{"compound": "amorphous SiO2 surface bearing 4.1 OH groups per nm²", "system": "reaction OH* + MeSH → SMe* + H2O (MeSH = methanethiol), supercell area of 1.45 nm²", "method": "r2SCAN+rVV10", "remark": "this method missed its lab check on barriers; one patch of a glass that a learned potential made; the reference surface relaxed to a lower form; the slab has a lower form", "transition-state energy relative to the separated reactants [eV]": 1.08}